DFT results

According to HSE06, orthorhombic BaCdSnO4 (Pmc21, orthorhombic) has a CBM effective mass of 0.32 mₑ.

At the HSE06 level, Pb4CdSTe4 (R3m) shows a CBM effective mass of 0.18 mₑ.

According to r2SCAN, rhombohedral BiGaF6 (R-3, rhombohedral) has a CBM effective mass of 0.75 mₑ.

According to LDA, CuYTe2 (R3m) (remark: doubtful: the gap is so narrow that the bands may be inverted) has a CBM effective mass of 2.61 mₑ.

At the PBEsol level, trigonal BaMg2O3 (P-3m1, trigonal) shows a CBM effective mass of 0.58 mₑ.

According to LDA, triclinic MgZnCdSe3 (P1, triclinic) has a CBM effective mass of 0.10 mₑ.

At the PBEsol level, YCuSe2 (C2/m) shows a CBM effective mass of 0.68 mₑ.

According to HLE17, monoclinic PoCl (C2/m, monoclinic) (remark: doubtful) has a CBM effective mass of 0.29 mₑ.

According to PBEsol+SOC, tetragonal AgAlSiS4 (I-4, tetragonal) has a CBM effective mass of 0.30 mₑ.

At the r2SCAN level, Mg2Cd2HgSe5 (Imm2) shows a CBM effective mass of 0.14 mₑ.

According to PBEsol, monoclinic BaSrHf3O8 (Cm, monoclinic) (remark: doubtful) has a CBM effective mass of 0.73 mₑ.

At the r2SCAN+D4 level, tetragonal Cs3Au2Cl2Br3 (I4/mmm, tetragonal) shows a CBM effective mass of 0.36 mₑ.

According to vdW-DF2, monoclinic AuCdI3 (C2/m, monoclinic) has a CBM effective mass of 0.17 mₑ.

At the r2SCAN level, monoclinic BeCdHgSe3 (Cm, monoclinic) shows a CBM effective mass of 0.11 mₑ.

According to LDA, orthorhombic ordered Mg0.25Cd0.25Zn0.5Se (Pmm2, orthorhombic) has a CBM effective mass of 0.10 mₑ.

At the r2SCAN level, monoclinic NaAlSe2 (C2, monoclinic) shows a CBM effective mass of 0.37 mₑ.

At the mBEEF level, rhombohedral HfTeH2 (R3m, rhombohedral) shows a CBM effective mass of 0.29 mₑ.

According to TM, CsKLi2Te2 (P-3m1) has a CBM effective mass of 0.29 mₑ.

According to BLYP, KNa3S4O10 (Pm) has a CBM effective mass of 1.80 mₑ.

According to r2SCAN+rVV10, orthorhombic Zn2SiO4 (Pbam, orthorhombic) has a CBM effective mass of 0.30 mₑ.

At the rev-vdW-DF2 level, InGaSe3 (Cc) shows a CBM effective mass of 0.12 mₑ.

According to mTASK, KBa2SbO (P4/mmm) has a CBM effective mass of 0.26 mₑ.

According to r2SCAN, monoclinic BaNb2O6 (C2/m, monoclinic) has a CBM effective mass of 1.10 mₑ.

At the PBEsol level, monoclinic PbCd4S3Se2 (C2/m, monoclinic) (remark: doubtful: the gap is so narrow that the bands may be inverted) shows a CBM effective mass of 0.24 mₑ.

At the LDA level, orthorhombic MgSn3O4 (Amm2, orthorhombic) shows a CBM effective mass of 0.31 mₑ.

According to r2SCAN, Mg2HgI4 (R-3m) has a CBM effective mass of 0.45 mₑ.

At the mBJ level, MgHg4S4Se (R3m) shows a CBM effective mass of 0.13 mₑ.

According to HSE06, rhombohedral ordered Sn0.4Ge0.6S0.4Se0.6 (R3m, rhombohedral) (remark: doubtful: the gap is so narrow that the bands may be inverted) has a CBM effective mass of 0.27 mₑ.

At the PBEsol level, ZnHfN2 (I-42d) shows a CBM effective mass of 0.60 mₑ.

At the PBEsol level, Ga3BP3Sb (Amm2) (remark: doubtful) shows a CBM effective mass of 0.26 mₑ.

At the r2SCAN+rVV10 level, rhombohedral ZnCN2 (R-3m, rhombohedral) (remark: doubtful) shows a CBM effective mass of 0.68 mₑ.

According to HSE06, CsKLi2ZrTe4 (P2) (remark: doubtful) has a CBM effective mass of 1.08 mₑ.